DFT results

orthorhombic InCd$_{2}$PN$_{4}$ [Pmn2$_{1}$] / MACE-MPA-0 (machine-learned potential) / Voigt–Reuss–Hill shear modulus: 43.17 GPa / Hill Young's modulus E$_{H}$: 115.1 GPa / Poisson's ratio (Voigt–Reuss–Hill average): 0.333 / polycrystalline longitudinal sound velocity: 5.206 km s⁻¹ / polycrystalline transverse sound velocity: 2.606 km s⁻¹ / θ$_{D}$ from elastic constants: 361.7 K
orthorhombic HfCs$_{2}$Se$_{3}$ [Cmcm] / PBEsol / lowest optical phonon frequency at Γ (imaginary shown as negative): 27.48 cm-1 / direction-averaged optical dielectric constant: 5.127 / long-wavelength refractive index n$_{∞}$ averaged over polarisation directions: 2.264
Mg4SeTe3 [R3m], -2.4% biaxial strain in the (0001) plane / GW (G0W0@r2SCAN) / computed lowest direct band-gap energy E$_{dir}$: 3.431 eV
tetragonal Pt$_{2}$Ti$_{2}$Sr [I4/mmm] / r²SCAN / resistivity ρ at 300 K: 24 μΩ·cm
Na2TaBiO6 [Fm-3m] / MS1 / volume per atom: 13 Å³/atom
monoclinic Cd$_{2}$KCsSPo$_{2}$ [Cm] / PBEsol / effective mass of electrons: 0.13 m_e
trigonal Au$_{9}$Nb$_{2}$Ti [P$\bar{3}$m1] / r²SCAN / electron spin polarization in an energy window around E$_{F}$: 25.34 %
monoclinic Zr$_{3}$Mg$_{2}$SrN$_{6}$ [C2/m] / LDA / formation energy: -1.6 eV/atom